DFT results

[r²SCAN] ScCu4Al (No. 216), Si_Al defect, 1 in 4: a-axis lattice constant = 6.877 Å, ⟨dNN⟩ (dopant site, 16-fold coordination) = 2.888 Å, relative variation of the volume per atom = -0.660 %
[PBEsol] Ti13Mo13Si2C24 (No. 1), far pair (remark: doubtful: the cells may differ in a second way, such as a distortion that only some of them made, so their differences needn't come from the stated change): density of electronic states g(E) within roughly 0.4 eV on either side of the Fermi level = 0.132 states/eV per atom